{"compound": "cubic TaC", "space_group": "Fm-3m, cubic", "method": "PBEsol on r2SCAN geometries", "formation energy (against diamond) [eV/atom]": -0.68}